{"formula": "hydroxylated monoclinic HfO2(-111), with 2.3 terminal OH and 2.3 bridging OH per nm²", "case": "surface O atom (bonded to 3 Hf, and to Hf of the adsorbate; 1.0 Å below the adsorbate-free surface's top heavy atom) beside the adsorbed product of the step O-H* + O-Hf(OtBu)3* → (O)2Hf(OtBu)2* + tBuOH (earlier: Hf(OtBu)4 binds at O-H and loses OtBu as tBuOH), coverage 0.76 per nm²", "xc": "r2SCAN on r2SCAN+rVV10 geometries", "remark": "the product may have lower forms", "Bader atomic charge q(O) in the electronic ground state [e]": -1.37, "QTAIM charge of O in the presence of the core hole, including the hole's charge [e]": -0.83}
{"formula": "α-cristobalite SiO2(101) with 4.9 single silanols per nm²", "case": "O atom (in C5H5FeO3; bonded to 2 O) of the adsorbed product of the step O-Fe(C5H5)* + O3 → O-Fe(C5H5O3)* (earlier: FeCp2 binds at O-H and loses Cp as CpH), coverage 0.61 per nm²", "xc": "r2SCAN on r2SCAN+rVV10 geometries", "remark": "the product may have lower forms; less sure, as electrons probably drifted into a level that the hole pulls down", "QTAIM charge of O in the presence of the core hole, including the hole's charge [e]": 0.04, "Bader electrons gained by the adsorbate upon core-hole creation (overestimates the charge transfer)": 0.12}